Computed values

According to OFR2, cubic CsNa<sub>2</sub>Bi (#225) (lattice fixed to that of CsNa<sub>2</sub>Sb) has a mean electron effective mass of 0.07 m_e. At the DFT-PBEsol level, tetragonal Li<sub>3</sub>CrO<sub>8</sub> (#121) (remark: doubtful) shows a mean electron effective mass of 2.67 m_e. At the DFT-PBEsol level, SrPdF6 (R-3) (remark: doubtful) shows a mean electron effective mass of 3.20 m_e. According to hybrid DFT (HSE06), AgCdAsS4 (I-4) has a mean electron effective mass of 0.31 m_e.